First-principles data

| formula | case | method | remark | quadrupole coupling C_Q of ⁶⁷Zn [MHz] |
|---|---|---|---|---|
| amorphous In-Ga-Zn oxide (In:Ga:Zn = 2:1:2) | Zn atom (bonded to 4 O at 1.90 to 2.02 Å), defect-free, quenched sample 5 | HSE06 on r2SCAN geometries | such values missed their lab check; a learned potential made the glass | 16.5 |